SrGeIrO6 [P-31c] was studied in r2SCAN shifted to the HSE06 gap, where its static index of refraction (electronic only) equals 2.33, its high-frequency dielectric constant equals 5.43, its index of refraction at 589 nm equals 3.03, its long-wavelength refractive-index anisotropy equals 0.363, its birefringence (λ = 589 nm) equals 1.637 and its E_onset (direct absorption, α = 1/μm) equals 1.86 eV.

Ga2 Os1 [Fddd, orthorhombic] was studied in DFT (r2SCAN), where its E_f equals -0.20 eV atom⁻¹.

Be1 Ga2 S4 [I-42m, tetragonal] was studied in DFT (r2SCAN), where its theoretical smallest direct gap equals 2.79 eV.

NiUSe3 [Pnma] was studied in DFT (r2SCAN), where its Ni 3d orbital occupancy per atom equals 8.8, its EF-referenced center of mass of the occupied Ni 3d partial DOS equals -1.73 eV, its U 6d orbital occupancy per atom equals 2.4, its U 5f orbital occupancy per atom equals 2.9, its EF-referenced center of mass of the occupied U 5f partial DOS equals -0.97 eV and its Se 4p orbital occupancy per atom equals 4.4.